First-principles data

## VCoGe (F-43m)
hybrid DFT (HSE06) results
computed band gap: 1.61 eV

## MgHg2Se2S (Cmc21)
GW (G0W0 from r²SCAN) results
computed band gap: 1.47 eV

## tetragonal Ru2GaGe (P4/mmm)
DFT (r2SCAN) results
computed band gap: 0.00 eV

## monoclinic TiVS3 (P21/m)
hybrid DFT (HSE06) results
computed band gap: 0.51 eV

## Ba2Cu4InGe3 (P-4m2)
DFT (r2SCAN) results
computed band gap: 0.00 eV

## orthorhombic CaMg14NiO16 (Pmmm)
hybrid DFT (HSE06) results
computed band gap: 5.39 eV

## Y6AsTe3S2 (C2/m)
r²SCAN+rVV10 results
computed band gap: 0.00 eV

## monoclinic YWO4 (C2)
hybrid DFT (HSE06) results
computed band gap: 0.68 eV

## monoclinic Eu2TbPuO6 (C2/m)
hybrid DFT (HSE06) results
remark: 4f levels left out
computed band gap: 0.14 eV

## monoclinic Tl2CeUS4 (P2/m)
hybrid DFT (HSE06) results
computed band gap: 1.42 eV

## monoclinic Tl2UTe3 (C2/m)
hybrid DFT (HSE06) results
computed band gap: 0.98 eV

## orthorhombic LiH2AsO4 (Pna21)
hybrid DFT (HSE06) results
computed band gap: 6.30 eV

## orthorhombic V3Ni5 (Cmmm)
DFT (r2SCAN) results
computed band gap: 0.00 eV

## MnNBr3 (C2/m)
hybrid DFT (HSE06) results
computed band gap: 1.54 eV

## monoclinic Ba2NdMoO6 (C2/m)
hybrid DFT (HSE06) results
remark: 4f levels left out
computed band gap: 1.26 eV

## Co2NiPd8 (C2/m)
hybrid DFT (HSE06) results
computed band gap: 0.00 eV